Computed values

Q: What does r²SCAN give for WMnB4 [No. 11]?
A: The avg. distance from Mn to its 10 NNs is 2.320 Å and the avg. distance from W to its 10 NNs is 2.317 Å.